Simulation summary

Formula & Space group & System & Theory & Maximum phase-matched effective nonlinear coefficient at 2090 nm [pm/V] & Nonlinear optical figure of merit d²/n³ for phase matching at 2090 nm [pm²/V²] & Orientationally averaged second-order non-linear coefficient d for a 2090 nm pump [pm/V] & Largest second-harmonic d coefficient for all-parallel polarisations at a fundamental wavelength of 2090 nm [pm/V] \\
\hline
Ga4GeS4 & Cc, #9 & wavelength: 2090 & at 2090 nm, r2SCAN carried to HSE06's gap by Miller's rule & 4.60 & 1.27 & 13.36 & 24.51 \\